bilayer of boron phosphide on WSSe (Se-W-S from the bottom) in AbA Cb stacking, stacking listed bottom to top, anions in uppercase, layers strained to a common in-plane lattice constant; DFT (LDA) (remark: not checked against measurements); ΔE w.r.t. AbA Ba stacking: -28.64 meV per unit cell; interlayer spacing d (between the facing atomic planes): 3.175 Å; electrostatic potential step Δφ across the slab (vacuum above minus below): -443.8 mV; interlayer shear mode frequency in the rigid-layer approximation: 30.8 cm⁻¹; rigid-layer breathing mode frequency: 57.0 cm⁻¹